First-principles data

According to LDA, trigonal ordered Mg$_{0.25}$Zn$_{0.75}$O in P3m1, no. 156 (ε = +4.5% along [0001], all other strain components zero) has an energy relative to the unstrained cell of 15.40 meV/atom and a uniaxial stress, positive in tension of 9.423 GPa.

At the PET-OMAD-S (machine-learned potential) level, Ga5AlN6 in P3m1 (+2.4% biaxial strain in the (0001) plane) shows an energy relative to the unstrained cell of 16.22 meV/atom and a mean in-plane stress, positive in tension of 9.155 GPa.

At the PBEsol+D3(BJ) level, rhombohedral Al1 Cu1 S1 Se1 in R3m, no. 160 ((11$\bar{2}$0) biaxial strain, ε$_{∥}$ = -2.25%, ε$_{⊥}$ = 0) shows an energy relative to the unstrained cell of 10.36 meV/atom and a mean in-plane stress, positive in tension of -4.000 GPa.

According to MACE-MPA-0+D3(BJ) (machine-learned potential), rock-salt AgCl (under uniaxial strain of -1.5% in the [110] direction) has an energy relative to the unstrained cell of 0.216 meV/atom and a uniaxial stress, positive in tension of -0.219 GPa.

At the r²SCAN+D3(BJ) level, In4Ga4SSe7 in P3m1 (-1.5% biaxial strain in the (0001) plane) shows an energy relative to the unstrained cell of 4.185 meV/atom and a mean in-plane stress, positive in tension of -1.668 GPa.

At the PET-MAD-S 1.6 (machine-learned potential) level, monoclinic C1 N2 V1 W2 in Cm, no. 8 ((010) biaxial strain, ε$_{∥}$ = +3%, ε$_{⊥}$ = 0) shows an energy relative to the unstrained cell of 41.18 meV/atom and a mean in-plane stress, positive in tension of 21.66 GPa.

At the SevenNet-l3i5 (machine-learned potential) level, Sc2InGaO6 in P-3m1 (-1.5% uniaxial strain along [0001]) shows an energy relative to the unstrained cell of 1.903 meV/atom and a uniaxial stress, positive in tension of -3.207 GPa.

At the PET-OMat-S (machine-learned potential) level, tetragonal ordered NaMnAs$_{0.5}$Sb$_{0.5}$ in P4mm, no. 99 (under uniaxial strain of +2.4% in the [110] direction) shows an energy relative to the unstrained cell of 1.143 meV/atom and a uniaxial stress, positive in tension of 0.882 GPa.

According to PET-OMAD-S (machine-learned potential), tetragonal Mo4 Ta1 Ti1 W2 in P4/mmm, no. 123 ((001)-plane biaxial strain: +0.75%) has an energy relative to the unstrained cell of 2.117 meV/atom and a mean in-plane stress, positive in tension of 2.888 GPa.

According to r2SCAN, Cd5S3Se2 in R3m (+2% biaxial strain in the (0001) plane) has an energy relative to the unstrained cell of 6.125 meV/atom and a mean in-plane stress, positive in tension of 1.811 GPa.

According to PBEsol, trigonal ordered K$_{0.5}$Li$_{0.5}$NbSe$_{2}$ in P$\bar{3}$m1, no. 164 (ε = +3% along [11$\bar{2}$0], all other strain components zero) has an energy relative to the unstrained cell of 7.127 meV/atom and a uniaxial stress, positive in tension of 3.724 GPa.

According to SevenNet-l3i5 (machine-learned potential), moissanite-6H (SiC) ((0001)-plane biaxial strain: +1.5%) has an energy relative to the unstrained cell of 7.154 meV/atom and a mean in-plane stress, positive in tension of 7.145 GPa.

At the r2SCAN level, tetragonal ordered BaZr$_{0.5}$Ti$_{0.5}$O$_{3}$ in P4/mmm, no. 123 ((110)-plane biaxial strain: +1%) shows an energy relative to the unstrained cell of 2.619 meV/atom and a mean in-plane stress, positive in tension of 3.350 GPa.

According to PBE, orthorhombic ordered W$_{0.75}$Mo$_{0.25}$O$_{3}$ in Pmm2, no. 25 (under uniaxial strain of +2.4% in the [010] direction) has an energy relative to the unstrained cell of 5.285 meV/atom and a uniaxial stress, positive in tension of 5.046 GPa.

According to r2SCAN, LaLuAl2O6 in R32 (+2.4% biaxial strain in the (0001) plane, other dimensions held) (remark: doubtful) has an energy relative to the unstrained cell of 18.57 meV/atom.

According to PBE+D3(BJ), monoclinic Br2 Cl3 F3 in Cm, no. 8 (ε = -3.6% along [010], all other strain components zero) has an energy relative to the unstrained cell of 2.238 meV/atom and a uniaxial stress, positive in tension of -0.606 GPa.